Calculations on titanium at the silicon position paired with magnesium at the silicon position in beta-trisilicon tetranitride (charge -1, spin 1/2, about C1 symmetry, nucleus: N with 2 Si at 1.74 Å and 1 Mg at 2.02 Å, with the most spin) with DFT-HSE06 yield a ¹⁴N HFC principal value A_ii (lowest in magnitude) of -12.3 MHz, a ¹⁴N principal hyperfine coupling constant (middle by magnitude) of -12.4 MHz, a principal ¹⁴N hyperfine coupling constant of largest magnitude of 95.6 MHz and a core-polarization contribution to the ¹⁴N isotropic hyperfine coupling constant of -35.4 MHz.
Calculations on nitrogen at the carbon position paired with a carbon antisite on the silicon site in 3C-carborundum (F-43m) (3C polytype, charge 0, spin 1/2, about C3v symmetry, nucleus: N with 3 Si at 1.77 Å, part of the defect, 2.72 Å from the atom with the most spin) with DFT-HSE06 yield a ¹⁴N HFC principal value A_ii (lowest in magnitude) of 14.9 MHz, a ¹⁴N principal hyperfine coupling constant (middle by magnitude) of 14.9 MHz, a principal ¹⁴N hyperfine coupling constant of largest magnitude of 16.6 MHz and a core-polarization contribution to the ¹⁴N isotropic hyperfine coupling constant of -0.12 MHz.